Calculated properties

monoclinic (P21/c) Hf0.5Zr0.5O2 with Ce on 6.25% of the cation sites, stress-free, one quasi-random Hf15Zr15Ce2O64 cell by r²SCAN → mean static permittivity (at fixed strain) 19.8, lowest principal static permittivity (at fixed strain) 16.5, middle principal static permittivity (at fixed strain) 20.4, highest principal static permittivity (at fixed strain) 22.3
clean copper (111) surface, reaction ethanedithiol → HS* + C2H4* + HS* (in which further bonds part too; ethanedithiol = 1,2-ethanedithiol), 0.88 nm² surface unit cell by r2SCAN+rVV10 → Bader charge of the reacting C atom at the transition state -0.03 e, Bader charge of the reacting S atom at the transition state -0.19 e
Al substituting for Rh at the Σ3 (112)[1-10] symmetric tilt grain boundary in CsCl-type RhAl, one antisite atom per 0.87 nm² by RPBE (remark: not checked against measurements) → segregation energy from a substitutional site in bulk RhAl (negative if bound) (most stable site) -1.19 eV
4H-SiC (P63mc), Ni on Si's site, on the hexagonal site of Si, net spin 2 μB at charge 0 and 3 μB at charge -1 by HISS (remark: this method missed its lab check) → transition level above valence band (0/-1) 0.98 eV, transition level below conduction band (0/-1) 2.71 eV
H–Ge(100)(2×1) with one Ge–H bond per dimer atom, band of the Ge-H stretch of GeH bonded to three Ge (one mode per cell) at the reacting site before the step Ge-H* + SiMe3(NMe2) → Ge-NMe2* + SiHMe3, 1.3 nm² supercell by r2SCAN+rVV10 → harmonic wavenumber 2057 cm-1, anharmonic wavenumber (Morse estimate) 1976 cm-1, harmonic wavenumber with D in place of H 1464 cm-1
SnO2 (P42/mnm) with Cl on 1.56% of the O sites (8.6×10²⁰ cm⁻³), periodic array of neutral dopants, at the undoped r2SCAN lattice, site symmetry mm2, no spin-orbit coupling by r²SCAN (remark: not checked against measurements; another form is close in energy, and other methods may prefer it) → Fermi level above the conduction band edge (undoped host with as many electrons in rigid bands) 1.115 eV, density of states at the Fermi level (undoped host with as many electrons in rigid bands) 1.5e+21 per eV per cm³
gaseous Zr(CF3)(OMe)3, name: trimethoxo(trifluoromethyl)zirconium by ωB97X-D3(BJ) → Hirshfeld charge on the Zr atom 0.83 e, Hirshfeld charge on the trifluoromethyl ligand -0.30 e, Hirshfeld charge on each methoxo ligand -0.17 e
CoSi2 (Fm-3m), dissolved Au, rich limits set by the pure elements or spontaneous vacancies, ignoring other compounds by r²SCAN (remark: not checked against measurements; a lower, disordered structure isn't counted; this route is in doubt) → equilibrium activation energy of diffusion as an interstitial, from its most stable site (Co-rich) 3.16 eV, equilibrium activation energy of diffusion as an interstitial, from its most stable site (Si-rich) 4.06 eV
single-layer In2S3 with an α-In2Se3-type structure, at -1% biaxial strain, uniform polarization reversal at fixed lattice, starting with the fourfold metal below and sixfold above, s is the path length over all atoms by r2SCAN+rVV10 (remark: not checked against measurements) → height of the middle anion above the metals' mean at s = 0.38 Å 0.36 Å, height of the middle anion above the metals' mean at s = 0.68 Å 0.33 Å, height of the middle anion above the metals' mean at s = 0.99 Å 0.29 Å, height of the middle anion above the metals' mean at s = 1.4 Å 0.22 Å, height of the middle anion above the metals' mean at s = 1.95 Å 0.10 Å, height of the middle anion above the metals' mean at s = 2.39 Å 0.00 Å
clean tungsten (110) surface, reaction HfCl4 → HfCl3* + Cl* at a full inhibitor layer of hexanethiol (bound by HexSH → C6H13S* + ½ H2; 6.1 per nm²), 1.48 nm² surface unit cell by r2SCAN+rVV10 (remark: the inhibitors move aside, over an unknown barrier) → reacting Hf-Cl distance at the transition state 3.42 Å, reacting Hf-W distance at the transition state 3.51 Å, reacting Cl-W distance at the transition state 2.45 Å
wurtzite GaN, (0001) film at 0% biaxial strain by r2SCAN+rVV10 (remark: not checked against measurements) → longitudinal sound speed along c at open circuit 8.17 km/s
diamond cubic Si, C–N complex (C_{Si}–N_{i}), Cs-symmetric defect, net charge -1 by HSE06 at r2SCAN's lattice → mean distance from N to 2 Si neighbours (for the defect's N, 64-site cell, one k-point) 1.630 Å, mean distance from C to 4 Si neighbours (for the defect's C, 64-site cell, one k-point) 1.987 Å
layered hexagonal (held flat) Al0.83Sc0.17N with Gd on 12.5% of the cation sites, stress-free, one quasi-random Al34Sc8Gd6N48 cell by LDA (remark: not checked against measurements) → lattice constant a 3.434 Å, lattice constant c 4.324 Å
amorphous In-Ga-Zn-O (In:Ga:Zn = 1:1:4), O atom (bonded to 1 In and 3 Zn; 3.45 Å from the defect) at interstitial H (charge -1; as a hydroxyl; nearest metals Zn at 2.5 Å, Zn at 2.5 Å, Zn at 2.5 Å, Zn at 2.6 Å and Zn at 3.1 Å) by r²SCAN (remark: such values missed their lab check; a learned potential made the glass; metals trap two of the electrons, and in HSE06 such forms are almost never as stable as charge +1) → quadrupole coupling C_Q of ¹⁷O 2.62 MHz, field-gradient asymmetry η 0.74
adsorbate-free Al(111), C atom (in C2H6N; bonded to 3 H and N; one of 2 alike) of the adsorbed product of the step Hf(NMe2)4 → Hf(NMe2)3* + NMe2*, θ = 0.91 nm⁻² by r2SCAN ΔSCF on r2SCAN+rVV10 geometries (remark: its lab check passed, but had no case like this; the product may have lower forms) → core-level C 1s binding energy (from the Fermi level, calibrated to one measured line) 285.62 eV
fluorosilicate glass (SiOF) with 7% F (modelled as Si36F8O68), reaction Si-O + HCl → Si-Cl + H-O of one molecule with one Si-O bond, at the bond with the lowest transition state found by PBE0-D3(BJ) on r2SCAN+rVV10 geometries (remark: barely checked against measurements; the glass is a bond-switching model; probably about 0.2 eV too low, to judge by coupled cluster on molecules) → activation barrier (from the molecule's lowest state beside the bond) 1.33 eV